DFT results

| Compound | Symmetry | Case | Theory | Density of states within about 0.4 eV of the Fermi level [states/eV per atom] |
|---|---|---|---|---|
| B2 MgAu | Pm-3m | neutral gold-on-magnesium antisite, 32-atom cell | r2SCAN | 0.253 |
| orthorhombic iridium monosilicide | - | - | PBE | 0.391 |